Calculated properties

DD-PBE0 on HSE06 geometries run on 4H-silicon carbide, O interstitial neighboring the N interstitial (O_i–N_i), 4H polytype, charge +2, spin 1/2, about Cs symmetry, nucleus: Si with 4 C at 1.85 to 1.90 Å, 2.77 Å from the atom with the most spin, mean of 2 alike (remark: the isotropic part lacks core polarization) finished: ²⁹Si isotropic hyperfine coupling constant = -52.6 MHz, silicon-29 dipolar hyperfine coupling constant (A∥ − A_iso)/2 = -7.92 MHz
DFT-HSE06 run on polar orthorhombic hafnia in Pca21, Al-on-Hf substitution (Al_Hf), charge +1, spin 1, about C1 symmetry, nucleus: Hf with 7 O at 2.08 to 2.22 Å, 2.16 Å from the atom with the most spin (remark: a lower, rearranged state exists; the electron may be partly the host's own; the isotropic part lacks core polarization) finished: isotropic hyperfine coupling constant of ¹⁷⁷Hf = -9.98 MHz, ¹⁷⁷Hf dipolar HFC A_dip (A∥ = A_iso + 2A_dip) = -0.42 MHz
transition-state theory on optB88-vdW//r2SCAN+rVV10 run on amorphous Ta2O5 with 4.7 OH per nm², reaction O-H* + Ru(dmbd)(CO)3 → O-Ru(CO)3(dmbd·H)* (Ru(dmbd)(CO)3 = tricarbonyl(2,3-dimethylbutadiene)ruthenium), 1.27 nm² cell, gas at 10 Pa (remark: r2SCAN+rVV10 missed its lab check on sticking probabilities; a lower path may exist; one patch of a glass that a learned potential made; the product can fall back, so it assumes a further step that takes 1 s; the slab has a lower form) finished: log10 of the net rate per site in s⁻¹ at 150 °C, ignoring competing reactions = -1.4, log10 of the net rate per site in s⁻¹ at 250 °C, ignoring competing reactions = -3.7, log10 of the net rate per site in s⁻¹ at 350 °C, ignoring competing reactions = -5.5, log10 of the net rate per site in s⁻¹ at 450 °C, ignoring competing reactions = -6.9
HSE06-D3(BJ)//r2SCAN+rVV10 with a CCSD(T) cluster correction run on α-quartz SiO2(10-10) with 7.6 vicinal silanols per nm², etch step (*O)3Si(OH) + HF(g) + NH3(g) → (*O)2SiF(OH) + *OH + NH3(g) (HF breaking the Si-O back bond, with NH3 as the proton's relay), 1.31 nm² surface cell (remark: r2SCAN+rVV10 missed its lab check on barriers; a better way to the gas may need less) finished: maximum energy increase from any state to any later state along the reaction path, counting desorption = 1.64 eV
rev-vdW-DF2 run on Ti(CH2)Cl3* on N/Ti-terminated TiN(100) finished: Bader net charge Q_ads = -1.03 e, adsorbate-induced work function change, one adsorbate per 1.07 nm² = 1.30 eV, top harmonic vibrational frequency of the adsorbed species = 3010 1/cm
harmonic transition-state theory on optB88-vdW//rev-vdW-DF2 run on the reaction PF2O* → PF2* + O* on Mo(110) (remark: the same calculation in rev-vdW-DF2 missed its lab check on barriers) finished: log10 of the forward rate constant in s⁻¹ at 200 °C = 7.6, log10 of the forward rate constant in s⁻¹ at 300 °C = 8.6, log10 of the forward rate constant in s⁻¹ at 400 °C = 9.3, log₁₀(k_−1/s⁻¹), reverse step, per site with θ = 1 for each reacting adsorbate, T = 300 °C = 0.8
CCSD(T)//ωB97X-D3(BJ) run on cleavage of the CH2F–CH3 bond in gas-phase C2H5F, parent molecule: fluoroethane (remark: not checked against measurements) finished: D_0 = 3.91 eV
PBE0-D3(BJ) run on the gas-phase reaction SiCl2(CH3)2 → SiCl2CH3 + CH3 (remark: not checked against measurements) finished: ΔH_298K of reaction = 377.0 kJ/mol, ΔS_reaction (T = 298 K, P = 1 bar) = 170 J/(mol K)
ωB97M-V//PBE0-D3(BJ) run on gas-phase reaction IrCp(CO)2 → IrCp(CO) + CO (remark: not checked against measurements; a ground state's spin is unsure) finished: ΔH_298K of reaction = 271.4 kJ/mol
r2SCAN+rVV10 run on free-standing ZrO2 slab (parent phase: polar orthorhombic Pca21, orientation: (101), cation layers: 8), 1 N on O sites at the positive face and as many added H⁺ at the negative face per 37 Å² cell, polar c axis (remark: not checked against measurements) finished: mean bond length of N bound to 4 cations (inside the film) = 2.11 Å, mean Bader charge of N bound to 4 cations (inside the film) = -1.61 e
B2GP-PLYP-D3(BJ)//ωB97X-D3(BJ) run on the gas-phase dissociative ionization e⁻ + AlCl2(OEt) → AlCl2 + OEt⁺ (rearranged) + 2 e⁻ (remark: not checked against measurements) finished: thermodynamic threshold energy at 0 K = 11.14 eV
LAK on r2SCAN geometries run on amorphous InGaZnO4 generated with a cooling rate of 3 K/ps, O atom (bonded to 2 In and 1 Ga; 3.03 Å from the defect) at an O vacancy (charge 0; the missing O was bonded to 1 In and 2 Ga; nearest metals Ga at 1.5 Å, Ga at 1.7 Å, In at 2.4 Å, In at 3.2 Å and Ga at 3.6 Å) (remark: such values missed their lab check; a learned potential made the glass) finished: C_Q (e²qQ/h) of ¹⁷O = 4.27 MHz
r2SCAN+rVV10 run on Y–Ce co-doped polar o-phase Hf0.5Zr0.5O2 (Pca2_1) with Y on 12.5% and Ce on 6.25% of cation sites, compensated by vacancies on 3.12% of O sites, zero pressure, single Hf13Zr13Y4Ce2O62 SQS realization, lowest switching path found with all atoms free to move independently, 32 f.u. (remark: the polar phase is strongly distorted; a more distorted form of the stress-free polar phase is lower) finished: VTS per cation = 34.42 Å^3, calculated bandgap (at the transition state) = 1.8 eV
ωB97X-D3(BJ) run on gaseous TiF2Cl2⁻, doublet, anion of: dichlorodifluorotitanium finished: distance from central Ti to ligand F = 1.822 Å, distance from central Ti to ligand Cl = 2.329 Å, chlorine–titanium–chlorine angle = 110 °, bond angle ∠(Cl–Ti–F) = 106 °, fluorine–titanium–fluorine angle = 122 °
B3LYP-D4/C-PCM with no outer waters run on RuF3(OH)3²⁻ ion in water solution, octahedrally coordinated, triplet spin state finished: bond length r(O-H) at the H bearing the most positive charge = 0.971 Å, zero-point energy (ZPE) = 117.9 kJ/mol, coordination number of Ru = 6
DD-RSH-CAM run on c-silicon, Mg interstitial (Mg_i) finished: dNN(Mg–Si) at q = +2 = 2.49 Å
r2SCAN-D4//ωB97X-D3(BJ) run on reactant-complex minimum on the gas-phase potential energy surface for HfCl4 + C6H5OH → Hf(OC6H5)Cl3 + HCl, singlet; second reactant: a molecular model of a phenolic hydroxyl; surface modeled: an oxidised carbon mask, or a resist (remark: not checked against measurements) finished: relative enthalpy at 298 K (vs. separated reactants) = -56.4 kJ/mol
PBE0-D3(BJ)//ωB97X-D3(BJ) run on gas-phase dissociative electron attachment e⁻ + CdMe2 → CdMe⁻ + CH3 (remark: not checked against measurements) finished: thermodynamic threshold energy at 0 K = 1.71 eV
rev-vdW-DF2 run on formation of Si* and Me-amd* from SiN(C(CH3)(NCH3))(CH3)* on the (111) facet of Rh, Me-amd: N,N'-dimethylacetamidinate (remark: this method missed its lab check) finished: activation energy from the adsorbed reactant = 0.30 eV
optB88-vdW//rev-vdW-DF2 run on decomposition of chemisorbed or physisorbed CH2NH2 to surface-bound CH2NH and H on Al/Rh-terminated RhAl(110) (remark: the same calculation in rev-vdW-DF2 missed its lab check) finished: activation energy from the adsorbed reactant = 1.01 eV
ωB97M-V/SMD//B3LYP-D4 run on aqueous cleavage of the Si-N bond of Si(NHSiH3)3-NH2 (a cluster model of silicon nitride) by water (helped by NH4⁺), 1 M etchant, 3 more waters treated explicitly, associative channel (remark: this method missed its lab check; the vibrations don't confirm a saddle) finished: free energy of TS1 (Si–O formation with H transfer) relative to the isolated reactants at 25 °C = 56.4 kJ/mol
r2SCAN on r2SCAN+rVV10 geometries run on clean Ru(0001) surface, C atom (in C10H9Ru; bonded to H, 2 C and Ru, and to Ru of the surface; one of 2 alike) of the adsorbed product of the step RuCp2 → C10H9Ru* + H* (RuCp2 dissociates at a C-H bond of a ring), at a coverage of 0.99/nm² (remark: the product may have lower forms) finished: atoms-in-molecules (AIM) charge on C in the ground state = -0.22 e, Bader charge on C in the core-hole state, including the charge of the hole = -1.22 e, core-hole-induced increase in the adsorbate's Bader electron count (overestimates CT) = 0.65
non-spin-polarized r2SCAN+rVV10//rev-vdW-DF2 in VASP run on elementary step CF3* + * → CF2* + F* on Ir(111) (remark: the same calculation in rev-vdW-DF2 missed its lab check; these minima needn't be the lowest) finished: activation barrier of the forward step, referenced to the local minimum just before the saddle point = 0.289 eV, reverse barrier from the local minimum just after the transition state = 0.249 eV
r2SCAN ΔSCF run on amorphous gallium zinc oxide with an atomic Ga:Zn ratio of 1:5, Zn atom (neighbours O at 1.96, 2.02 and 2.15 Å; H at 1.62 Å; nearest metal Zn at 2.81 Å; 1.62 Å from the defect) at interstitial H (charge -1; as H on metal; nearest metals Zn at 1.6 Å, Zn at 1.7 Å, Zn at 2.2 Å, Zn at 2.8 Å and Zn at 3.2 Å) (remark: not checked against measurements; a learned potential made the glass; usually not the lowest form at this charge; includes a lasting rearrangement of the glass; without the cell's charged background, about 0.2 eV higher per unit of positive charge) finished: Zn 2p core-level shift (CLS) from the mean Zn binding energy in the pristine film = 0.48 eV